Simulation summary

- Sc2CuGa3 (P3m1, no. 156): r2SCAN+SOC electronic density of states near the Fermi level (within about 0.2 eV) 0.198 states/eV per atom
- V2Pd2C (R-3m, no. 166): HSE electronic density of states near the Fermi level (within about 0.2 eV) 0.676 states/eV per atom
- BaEu4Y (P4/mmm, no. 123), cell parameters taken from BaEu4Ca: GGA-PBEsol (remark: doubtful) electronic density of states near the Fermi level (within about 0.2 eV) 1.749 states/eV per atom
- Mo3VSi4 (Pmmm, no. 47): MN15-L electronic density of states near the Fermi level (within about 0.2 eV) 0.661 states/eV per atom
- MgLaCu2Al (I-4m2, no. 119): r²SCAN electronic density of states near the Fermi level (within about 0.2 eV) 0.800 states/eV per atom
- VGeP (P4/nmm): vdW-DF-cx electronic density of states near the Fermi level (within about 0.2 eV) 0.310 states/eV per atom
- Ru2Co2Ni (P2/m), -3% biaxial strain in the (001) plane: rev-vdW-DF2 electronic density of states near the Fermi level (within about 0.2 eV) 1.259 states/eV per atom, spin polarization near the Fermi level -26.07 %, largest local magnetic moment (spin contribution) 1.682 μ_B
- NbZr2TiN4 (Pmm2, no. 25), cell parameters taken from HfZr2TiN4: mBEEF electronic density of states near the Fermi level (within about 0.2 eV) 0.369 states/eV per atom
- Co4AlIn2Ge (Pmmm, no. 47), +3% biaxial strain parallel to (001): DFT-LDA electronic density of states near the Fermi level (within about 0.2 eV) 0.580 states/eV per atom, spin polarization near the Fermi level 21.52 %, largest local magnetic moment (spin contribution) 0.620 μ_B
- Si5C3Ge2 (I-4m2, no. 119), -0.8% biaxial strain parallel to (001): optB88-vdW electronic density of states near the Fermi level (within about 0.2 eV) 0.182 states/eV per atom
- Ba2SrMg (F-43m, no. 216): HISS+SOC (remark: doubtful) electronic density of states near the Fermi level (within about 0.2 eV) 0.793 states/eV per atom, average vF 2.926 10⁵ m/s
- IrPt4 (I4/m, no. 87), [110] axis strained uniaxially by +2%: SCAN electronic density of states near the Fermi level (within about 0.2 eV) 1.320 states/eV per atom, ΔE vs. the undeformed cell 3.345 meV atom⁻¹, stress along the uniaxial loading direction (positive for tension) 3.303 GPa
- Y2AgSn (P4/mmm, no. 123): HSE electronic density of states near the Fermi level (within about 0.2 eV) 0.760 states/eV per atom, average vF 3.310 10⁵ m/s, GH 30.92 GPa, E_Hill 80.31 GPa, C11 105.6 GPa, C12 37.21 GPa
- Ta3V2W (Cmmm, no. 65): r2SCAN+SOC electronic density of states near the Fermi level (within about 0.2 eV) 1.260 states/eV per atom
- BaAl2Sn2 (I4/mmm, no. 139): DFT-LDA electronic density of states near the Fermi level (within about 0.2 eV) 0.317 states/eV per atom
- AuPd3 (I4/mmm, no. 139): r2SCAN+D3(BJ) electronic density of states near the Fermi level (within about 0.2 eV) 1.494 states/eV per atom, average vF 2.480 10⁵ m/s
- Ag3Ga (Pm-3m), +1.6% biaxial strain in the (111) plane: vdW-DF3-opt1 electronic density of states near the Fermi level (within about 0.2 eV) 0.322 states/eV per atom, average vF 11.01 10⁵ m/s, ΔE vs. the undeformed cell 3.588 meV atom⁻¹, average in-plane stress (tensile positive) 1.943 GPa
- Zr3MoCu2 (P4/mmm): GGA-PBEsol electronic density of states near the Fermi level (within about 0.2 eV) 1.097 states/eV per atom, GH 36.86 GPa, E_Hill 101.4 GPa, C11 186.7 GPa, C12 122.3 GPa, C13 111.5 GPa
- Ga2NAs (R3m): r²SCAN electronic density of states near the Fermi level (within about 0.2 eV) 0.117 states/eV per atom, GH 50.19 GPa, E_Hill 129.2 GPa, C11 163.5 GPa, C12 69.25 GPa, C13 55.61 GPa
- NbWRhCu (Pmm2): DFT-LDA electronic density of states near the Fermi level (within about 0.2 eV) 0.652 states/eV per atom, average vF 4.209 10⁵ m/s
- WRuCu2 (Ama2, no. 40): mTASK (remark: doubtful) electronic density of states near the Fermi level (within about 0.2 eV) 0.594 states/eV per atom
- RuNiCuAl2 (I4mm), +2.4% uniaxial strain along [110]: OFR2 electronic density of states near the Fermi level (within about 0.2 eV) 0.455 states/eV per atom
- Ru2TiCN2 (I4/mmm, no. 139): r²SCAN electronic density of states near the Fermi level (within about 0.2 eV) 1.039 states/eV per atom
- Pt2Cu5Ni (I4/mmm, no. 139), +1% biaxial strain parallel to (100): r2SCAN+SOC (remark: doubtful: the average over energy may be far from the value at the Fermi level itself, and can even change the other way) electronic density of states near the Fermi level (within about 0.2 eV) 0.694 states/eV per atom